First-principles data

At the DFT-PBEsol level, Nb2TaGeO8 [Pmm2] shows a maximum first-shell Nb–neighbour separation r_max of 2.370 Å.
According to DFT-PBE, Pt2Ru3 [No. 139] ((001) in-plane biaxial strain of -0.8%) has a unit-cell parameter a of 2.698 Å, a unit cell dimension c of 19.75 Å, a mass density of 16.02 g/cc, a mean nearest-neighbour distance of 2.687 Å, a minimum distance from Pt to its nearest neighbors of 2.698 Å and a maximum first-shell Pt–neighbour separation r_max of 2.887 Å.